Computed values

Within binary-encounter-Bethe (BEB) theory on Hartree-Fock orbitals with an ωB97M-V threshold, gaseous As(OH)2 (name: dihydroxoarsenic) (remark: not checked against measurements) is found to have an electron-impact ionization rate constant (Maxwellian EEDF, T_e = 2 eV) of 3.3e-16 m³/s, an electron-impact ionization rate constant (Maxwellian EEDF, T_e = 3 eV) of 1.9e-15 m³/s, an electron-impact ionization rate constant (Maxwellian EEDF, T_e = 5 eV) of 1e-14 m³/s and an electron-impact ionization rate constant (Maxwellian EEDF, T_e = 10 eV) of 4.8e-14 m³/s.
An O atom (bonded to 2 In, 1 Ga and 1 Zn at 1.98 to 2.20 Å) in InGaZnO4 (amorphous, quench rate = 3 K/ps) (non-defective cell, melt-quench realization 1) was studied in r²SCAN with semicore states (remark: such values missed their lab check; a learned potential made the glass), where its ¹⁷O C_Q equals 4.16 MHz.
The etch step *RuF + *F → RuF2(g) (the Ru is an adatom, and takes F from the terrace) on Ru(0001) with 4.0 F per nm² on its terrace (1.01 nm² cell) was studied in RPBE//r²SCAN+rVV10 (remark: not checked against measurements; the open-shell product is less sure), where its max_(i<j) (E_j − E_i) along the reaction path, including desorption equals 3.10 eV.
The reaction [C6H6N]* + Hf(MeCp)2Me(OMe) → Me* + [C6H6N]Hf(MeCp)2(OMe) (Hf(MeCp)2Me(OMe) = methoxo(methyl)bis(methylcyclopentadienyl)hafnium) at a full inhibitor layer of aniline (bound by aniline → C6H6N* + ½ H2; 5.4 per nm²) on clean Cu(111) surface (1.48 nm² slab cell, gas phase at 10 Pa) was studied in transition-state theory on r²SCAN+rVV10 (remark: not checked against measurements; a surface atom is drawn up, over an unknown barrier; an inhibitor lifts off the surface, over an unknown barrier; from a constrained structure, not a true saddle; its electronic state is in doubt; the final products' energy is unknown; with estimated vibrations), where its log10 of net reaction events per site per second at 150 °C, disregarding competing reactions equals -32.1, its log10 of net reaction events per site per second at 250 °C, disregarding competing reactions equals -26.6 and its log10 of net reaction events per site per second at 350 °C, disregarding competing reactions equals -22.9.
Within r²SCAN+rVV10, the reaction Hacac → C5H7O2* + H* (by C-H scission; Hacac = acetylacetone (enol)) on clean W(110) surface (1.13 nm² periodic slab model) (remark: this method missed its lab check on barriers) is found to have a surface reaction barrier starting from the adsorbed state of 0.19 eV and an apparent activation energy relative to the separated reactants of -2.93 eV.
The etch step (*Si)SiHF2 + HF(g) → *SiH + SiHF3(g) (HF breaking the last Si-Si back bond) on Si(111) capped by a monolayer of H, one on each topmost Si (in-plane supercell area: 1.15 nm2) was studied in rev-vdW-DF2//r²SCAN+rVV10 (remark: r2SCAN+rVV10 missed its lab check on barriers), where its E(TS) − E(adsorbed state) equals 1.34 eV, its E_TS relative to the separated reactants equals 1.10 eV and its transition-state energy relative to the adsorbed products equals 2.54 eV.
Within r2SCAN, an extra K atom in amorphous WN (relaxed from the largest voids, mean over sites) (remark: this method missed its lab check; a learned potential made the glass; a lower path may be missing; some hops end in hardly any well; other atoms move most in some hops; single hops understate the barrier to diffusion) is found to have a lowest single-hop migration barrier of 3.36 eV and a transition-state solution energy for the easiest hop, relative to bulk potassium of 4.47 eV.
Within r²SCAN-D4/SMD//B3LYP-D4 with no outer waters, the aqueous conversion of [Mn(NH3)3(H2O)3]²⁺ (octahedral, sextet) to [Mn(NH3)3(H2O)2]²⁺ (trigonal bipyramidal, sextet) (balancing H2O in the liquid state) (remark: not checked against measurements) is found to have a standard Gibbs energy difference (products − reactants) at 25 °C of 10.6 kJ/mol.
Within r²SCAN+rVV10, the ligand transfer F* + SOCl2 → Cl* + SOFCl, which hands Cl to a top Hf atom (originally bonded to 5 F and 1 O) on amorphous HfO2 with 6.7×10¹⁴ F atoms/cm² (in-plane supercell area: 1.19 nm2) (remark: one patch of a glass that a learned potential made; the surface is metastable, as it has a lower form) is found to have a bond length of the newly formed Cl–Hf bond in the product state of 2.35 angstrom.
layered hexagonal (held flat) AlN with Sc on 33.3% of the cation sites (clamped to the wurtzite phase's (0001) plane at -1% biaxial strain, one quasi-random Al32Sc16N48 cell) was studied in r²SCAN+rVV10 (remark: not checked against measurements), where its ΔE relative to the wurtzite film equals 299.2 meV per formula unit.
HfCl4 adsorbed on a full inhibitor layer of butanethiol (bound by BuSH + OH* → C4H9S* + H2O; 4.1 per nm²) on amorphous MoO3 with 4.1 OH/nm² (model of the native oxide on Mo) (1.46 nm² periodic slab model) was studied in r²SCAN+rVV10 (remark: not checked against measurements; includes a rearrangement of the surface; one patch of a glass that a learned potential made), where its molecular adsorption energy (negative if bound) equals -0.56 eV.
Within RPBE on rescaled rev-vdW-DF2 geometries, Co/Si-terminated CoSi2(110) with one Si atom 3.8 Å below the surface replaced by O (O moves off-site on relaxation) (remark: the same calculation in rev-vdW-DF2 missed its lab check on pure metals) is found to have an O_Si defect formation energy with chemical potentials from gas-phase H2O minus H2 for O and the elemental solid for Si of 3.07 eV.
Within r²SCAN ΔSCF on r²SCAN+rVV10 geometries, a surface Ge atom (bonded to H and 2 Si, and to F of the adsorbate; level with the adsorbate-free surface's top heavy atom) beside reacted XeF2 (split into Xe (with no bond to the surface), F (on Si) and F (on Ge)) on H/Si0.5Ge0.5(100)-(2×1) with two H per dimer, one on each atom (adsorption density 0.82 nm⁻²) (remark: its lab check passed, but had no case like this; one random arrangement of the alloy; a 3p hole stands in for the 3d one; other products may be lower) is found to have a BE(Ge 3d5/2) relative to E_vac of the surface prior to adsorption (single-line experimental calibration) of 34.67 eV, a ΔBE(Ge 3d5/2) vs. the substrate peak of 1.04 eV, an initial-state contribution to the Ge 3d5/2 core-level shift relative to the substrate peak of 0.47 eV and a core-hole screening contribution to the Ge 3d5/2 BE shift relative to the substrate signal of 0.57 eV.
(Ga + Ta)-doped rutile TiO2 (8-f.u. cell, Ti sites substituted with 1 Ga and 1 Ta) (lowest-energy configuration in the search, zero-stress geometry, symmetry Cm, a ≤ b along the parent rutile axes) was studied in PBEsol on r²SCAN+rVV10 geometries (remark: not checked against measurements), where its average tantalum Born charge along a equals 7.22 e, its ⟨Z*_bb⟩ of Ta equals 7.22 e, its average Born effective charge of Ta along the c axis equals 8.60 e, its average oxygen Born charge along a equals -2.94 e, its ⟨Z*_bb⟩ of O equals -2.94 e and its average Born effective charge of O along the c axis equals -3.46 e.
Within ωB97M-V//ωB97X-D3(BJ), the gas-phase dissociative electron attachment e⁻ + Si(CH2SiMe3)Cl3 → SiCl3⁻ + CH2SiMe3 (remark: not checked against measurements) is found to have a 0 K thermochemical limit for the reaction of 1.12 eV.
CdCu2Zr (Fm-3m) (r2SCAN-optimized geometry) was studied in HSE06 + Boltzmann transport with a constant mean free path (remark: the same calculation in r2SCAN missed its lab check), where its Hall carrier concentration n_H at 295 K (from the magnitude of the mean R_H) equals 1.51 ×10²² cm⁻³ and its μ_H/λ at 295 K (mean free path λ in nm) equals 2.38 cm²/(V s).